compound & symmetry & functional & enthalpy of formation [eV per atom] \\
\hline
Dy$_{6}$SbO$_{12}$ & R$\bar{3}$ & r²SCAN & -3.42 \\